DFT results

1. olivine-type MnLiAsO4, -0.5% uniaxial strain along [001]: DFT (PBE) (remark: not the ground state) electron effective mass 0.42 mₑ
2. NbTaLu2O8 [P2], -1.5% uniaxial strain along [100]: DFT (PBE) (remark: doubtful) electron effective mass 4.00 mₑ
3. ZrHfO4 [I4_1/a], +0.5% uniaxial strain along [001]: r2SCAN meta-GGA electron effective mass 0.91 mₑ
4. omeiite (OsAs2) [Pnnm], +1.5% biaxial strain in the (010) plane: r2SCAN meta-GGA (remark: doubtful) electron effective mass 0.32 mₑ